{"formula": "La₂Rh₂In₃", "sg": "#12", "xc": "DFT (r2SCAN)", "worst-axis ρ_0λ [×10⁻¹⁶ Ω m²]": 25.4}
{"formula": "FeRhPd₂Pt₂", "sg": "#26", "xc": "DFT (r2SCAN)", "worst-axis ρ_0λ [×10⁻¹⁶ Ω m²]": 15.3, "transport spin polarization P_t [%]": 35}
{"formula": "YSb₂", "sg": "#12", "xc": "r2SCAN+rVV10", "worst-axis ρ_0λ [×10⁻¹⁶ Ω m²]": 100}
{"formula": "NbMn₂Pt₉", "sg": "#123", "xc": "DFT (r2SCAN)", "worst-axis ρ_0λ [×10⁻¹⁶ Ω m²]": 16.6, "transport spin polarization P_t [%]": 5}
{"formula": "Y₂Ru₃IrGe₄", "sg": "#115", "xc": "DFT (r2SCAN)", "worst-axis ρ_0λ [×10⁻¹⁶ Ω m²]": 20.8}
{"formula": "YCoAl₂", "sg": "#63", "xc": "DFT (r2SCAN)", "worst-axis ρ_0λ [×10⁻¹⁶ Ω m²]": 19.4}
{"formula": "Ti4AuC2", "sg": "Cmcm", "xc": "DFT (r2SCAN)", "worst-axis ρ_0λ [×10⁻¹⁶ Ω m²]": 39.6}
{"formula": "PtSiBi", "sg": "#166", "xc": "r2SCAN+rVV10", "worst-axis ρ_0λ [×10⁻¹⁶ Ω m²]": 26.4}
{"formula": "La2YRh4As3", "sg": "P-4m2", "xc": "DFT (r2SCAN)", "worst-axis ρ_0λ [×10⁻¹⁶ Ω m²]": 80.5}
{"formula": "V₃Co₂Ga₂", "sg": "#166", "xc": "DFT (r2SCAN)", "worst-axis ρ_0λ [×10⁻¹⁶ Ω m²]": 38.1}
{"formula": "TiV₂Ga₂", "sg": "#127", "xc": "DFT (r2SCAN)", "worst-axis ρ_0λ [×10⁻¹⁶ Ω m²]": 41.7}
{"formula": "YCoGa4", "sg": "Cmcm", "xc": "DFT (r2SCAN)", "worst-axis ρ_0λ [×10⁻¹⁶ Ω m²]": 34.2}
{"formula": "LaZrIn₂", "sg": "#47", "xc": "DFT (r2SCAN)", "worst-axis ρ_0λ [×10⁻¹⁶ Ω m²]": 31.0, "transport spin polarization P_t [%]": 15}
{"formula": "La₂IrAu₃Ga₄", "sg": "#115", "xc": "DFT (r2SCAN)", "worst-axis ρ_0λ [×10⁻¹⁶ Ω m²]": 83.7}
{"formula": "BaAu₄Al", "sg": "#12", "xc": "DFT (r2SCAN)", "worst-axis ρ_0λ [×10⁻¹⁶ Ω m²]": 25.6}
{"formula": "BaMg₄Ge₂Si", "sg": "#123", "xc": "DFT (r2SCAN)", "worst-axis ρ_0λ [×10⁻¹⁶ Ω m²]": 153}
{"formula": "HfFeP", "sg": "Pnma", "xc": "DFT (r2SCAN)", "worst-axis ρ_0λ [×10⁻¹⁶ Ω m²]": 38.4}
{"formula": "ScMgZr₂C", "sg": "#123", "xc": "DFT (r2SCAN)", "worst-axis ρ_0λ [×10⁻¹⁶ Ω m²]": 23.6}
{"formula": "YPd₁₅Sn₄", "sg": "#123", "xc": "DFT (r2SCAN)", "worst-axis ρ_0λ [×10⁻¹⁶ Ω m²]": 98.0}
{"formula": "ZrAgIn", "sg": "P-6m2", "xc": "DFT (r2SCAN)", "worst-axis ρ_0λ [×10⁻¹⁶ Ω m²]": 54.2}
{"formula": "Zr₇Bi₂", "sg": "#189", "xc": "DFT (r2SCAN)", "worst-axis ρ_0λ [×10⁻¹⁶ Ω m²]": 40.8}
{"formula": "NiRuP₆", "sg": "#12", "xc": "DFT (r2SCAN)", "worst-axis ρ_0λ [×10⁻¹⁶ Ω m²]": 295}
{"formula": "Ag₂BrF₂", "sg": "#71", "xc": "DFT (r2SCAN)", "worst-axis ρ_0λ [×10⁻¹⁶ Ω m²]": 245}
{"formula": "Fe₃Ir", "sg": "#123", "xc": "DFT (r2SCAN)", "worst-axis ρ_0λ [×10⁻¹⁶ Ω m²]": 12.9, "transport spin polarization P_t [%]": 50}